1. amorphous InGaZnO$_4$ quenched at 270 K/ps, O atom (bonded to 2 In and 1 Zn; 3.16 Å from the defect) at interstitial H (charge -1; as H on metal; nearest metals Zn at 1.7 Å, In at 1.8 Å, Ga at 3.0 Å, Zn at 3.0 Å and Ga at 3.5 Å): HSE06 on r²SCAN geometries (remark: such values missed their lab check; a learned potential made the glass; usually not the lowest form at this charge) C_Q (e²qQ/h) of ¹⁷O 5.85 MHz